Simulation summary

reaction AlH2(acac)* → AlH2* + acac* on Al-terminated θ-CuAl2(001), acac: acetylacetonate
functional: r2SCAN+rVV10//rev-vdW-DF2
remark: this method puts whole depositions too far uphill; the surface itself rearranges
reaction energy (each species adsorbed separately): 0.31 eV

the reaction Ir(CH2CHCH2)2(CH2CHCH)* → Ir(CH2CHCH2)2* + CH2CHCH* on Ir(111)
functional: rev-vdW-DF2
remark: this method puts whole depositions too far uphill
reaction energy (each species adsorbed separately): -0.50 eV

CH3CHCH(a) → CH3CHC(a) + H(a) on the Co(0001) facet
functional: r2SCAN+rVV10//rev-vdW-DF2
remark: not checked against measurements
reaction energy (each species adsorbed separately): -0.20 eV

dissociation step Al(CH3CH(CH2)CH3)F_ads → Al(CH3CH(CH2)CH3)_ads + F_ads at the Al/Rh-terminated (110) face of RhAl
functional: optB88-vdW//rev-vdW-DF2
remark: this method puts whole depositions too far uphill
reaction energy (each species adsorbed separately): 0.70 eV

the reaction CCO* → CO* + C* on Ni(111)
functional: optB88-vdW//rev-vdW-DF2
remark: not checked against measurements
reaction energy (each species adsorbed separately): -0.22 eV

Mo(110) (clean surface), reaction triazole → C2H3N3* (with its ring open; triazole = 1,2,4-triazole), in-plane cell area 1.12 nm²
functional: rev-vdW-DF2//r2SCAN+rVV10
remark: not checked against measurements
reaction energy (from the separated reactants to the adsorbed products, with the surface annealed): -4.10 eV

a-Si3N4 surface bearing 4.3 NH2 groups and 4.3 NH groups per nm², reaction Ru(tmm)(CO)3 → Ru(tmm)(CO)2* + CO (Ru(tmm)(CO)3 = tricarbonyl(trimethylenemethane)ruthenium) at a full inhibitor layer of methanesulfonic acid (bound by MeSO3H + NH2* → CH3SO3* + NH3; 3.4 per nm²), less one molecule per cell,, in-plane cell area 1.16 nm²
functional: HSE06-D3(BJ)//r2SCAN+rVV10
remark: not checked against measurements; its edge-sharing tetrahedra may be unusually reactive; one patch of a glass that a learned potential made; the slab has a lower form
reaction energy (from the separated reactants to the adsorbed products): 0.46 eV
reaction energy (from the separated reactants to the separated products): 0.66 eV

NH3* dissociation to NH2* + H* on O/Ru(0001) with 11.8 O atoms/nm², slab cell with a surface area of 1.02 nm²
functional: RPBE//rev-vdW-DF2
remark: not checked against measurements
reaction energy (each species adsorbed separately): 1.54 eV

bare GaN(10-10), etch step *Ga + *NH2 + HCl(g) → *Ga-Cl + NH3(g) (HCl turning NH2 into NH3; once the site has reacted with 2 HCl), 0.99 nm² cell
functional: HSE06-D3(BJ)//r2SCAN+rVV10
remark: not checked against measurements
reaction energy (from the separated reactants to the separated products): 0.11 eV

CH2C(CH2)NC(CH3)NCCH2* → CH3C(N)NC(CH2)CH2* + CH2C* on Ni-terminated δ-Ni2Si(100) (b < a < c)
functional: RPBE//rev-vdW-DF2
remark: not checked against measurements
reaction energy (each species adsorbed separately): -0.23 eV

Cu2O(100) model of the Cu native oxide, with 5.6 bridging OH sites per nm², reaction Ru(cymene)(chd) → Ru(cymene)* + chd (with one of the surface's OH pulled off it and onto the Ru in the product's settled form; Ru(cymene)(chd) = (1,3-cyclohexadiene)(p-cymene)ruthenium), in-plane cell area 1.43 nm²
functional: HSE06-D3(BJ)//r2SCAN+rVV10
remark: not checked against measurements
reaction energy (from the separated reactants to the adsorbed products): 0.28 eV
reaction energy (from the separated reactants to the separated products, with the surface annealed): 1.07 eV

dissociation of adsorbed cyclo[CH2CH2CH2CH2CH] into cyclo[CH2CH2CH2CHCH]* and H* on Co/Si-terminated CoSi2(110)
functional: r2SCAN+rVV10//rev-vdW-DF2
remark: not checked against measurements
reaction energy (each species adsorbed separately): -0.23 eV

H atom transfer from adsorbed SiHF2 to the Si-terminated (112) surface of tetragonal MoSi2, leaving SiF2*
functional: optB88-vdW//rev-vdW-DF2
remark: not checked against measurements
reaction energy (each species adsorbed separately): -0.13 eV

amorphous SiO2 with 4.1 OH per 100 Å² of surface, reaction O-H* + Mo(NtBu)2(NMe2)2 → O-Mo(NtBu)2(NMe2)* + HNMe2 (Mo(NtBu)2(NMe2)2 = bis(tert-butylimido)bis(dimethylamido)molybdenum) at a full inhibitor layer of bis(dimethylamino)dimethylsilane (bound by SiMe2(NMe2)2 + H* → SiC4H12N* + C2H7N; 2.1 per nm²), less one molecule per cell,, in-plane cell area 1.45 nm²
functional: r2SCAN+rVV10
remark: not checked against measurements; one patch of a glass that a learned potential made; the reference layer relaxed to a lower form; the slab has a lower form
reaction energy (from the separated reactants to the adsorbed products): -1.26 eV
reaction energy (from the separated reactants to the separated products): -0.75 eV

Nb(110) with 3.3×10¹⁴ F/cm² on its terrace, etch step *NbF2 + *F → NbF3(g) (the Nb is an adatom, and takes F from the terrace), 1.23 nm² slab cell
functional: rev-vdW-DF2//r2SCAN+rVV10
remark: not checked against measurements
reaction energy (to the adsorbed products, before desorption): 0.55 eV

CHCHCHC* → CCHCHC* + H* on the Si-terminated C54-TiSi2(111) surface
functional: RPBE//rev-vdW-DF2
remark: not checked against measurements; the surface itself rearranges
reaction energy (each species adsorbed separately): 0.46 eV